First-principles data

- WPd12Sn3 in P4/mmm, neutral Pd vacancy (site 5 of 5), 32-atom cell: r2SCAN mean density of states in a window of roughly ±0.4 eV centred on EF 0.511 states/eV per atom
- Fe₄CoPd₂Ni in P4mm, No. 99: PBEsol volume per atom 12.1 Å^3/atom